According to LDA, Vac_{Zr}^{×} (site 3 of 3) in Zr3MoSi2 in Pmc21 (24-atom cell) has a density of states within about 0.4 eV of the Fermi level of 0.825 states/eV per atom.

According to r²SCAN+SOC, Zn substituting for Ga (6-fold site) in LaNiGa3 in I4mm (1 in 15) has a density of states within about 0.4 eV of the Fermi level of 0.494 states/eV per atom.

According to PBEsol, Ta substituting for V in Cu3V2O8 in P21/c (1 in 4) (remark: not the ground state; doubtful: the moment doesn't fit the electron count, so bands are partly filled on this k-mesh) has a density of states within about 0.4 eV of the Fermi level of 0.248 states/eV per atom, a spin polarisation near the Fermi level of -24.26 %, a net spin moment of the cell of 5.727 μB and a largest spin moment on one atom of 0.584 μB.

According to r²SCAN+SOC, HfZr5TiN7 in Cm has a density of states within about 0.4 eV of the Fermi level of 0.339 states/eV per atom.

According to PBEsol, Ge_{Si} (site 5 of 5) in TaW4Si10 in I4/mmm (5% Ge) has a density of states within about 0.4 eV of the Fermi level of 0.185 states/eV per atom.

According to vdW-DF, HfPtGe in P31m has a density of states within about 0.4 eV of the Fermi level of 0.406 states/eV per atom.

According to HSE06, Nb_{Ti} in TiSi2 in C2/c (1 in 10) has a density of states within about 0.4 eV of the Fermi level of 0.231 states/eV per atom.

At the r²SCAN+SOC level, Si_{Ge}^{×} in VW2GeSi5 in I4mm (36-atom cell) shows a density of states within about 0.4 eV of the Fermi level of 0.246 states/eV per atom.

At the SOGGA level, BaPtCu in P-6m2 shows a density of states within about 0.4 eV of the Fermi level of 0.439 states/eV per atom.

According to OFR2, Vac_{Au}^{×} (10-fold site) in Au7AgGa2Sb2 in I4/mmm (24-atom cell) has a density of states within about 0.4 eV of the Fermi level of 0.398 states/eV per atom.

At the r²SCAN+rVV10 level, SrMg6In6 in C2/m shows a density of states within about 0.4 eV of the Fermi level of 0.352 states/eV per atom.

According to HSE06, Si substituting for Ge (next to 4 Ge and 4 Sn) in Sn3Ge2 in Cm (25% Si) has a density of states within about 0.4 eV of the Fermi level of 0.374 states/eV per atom.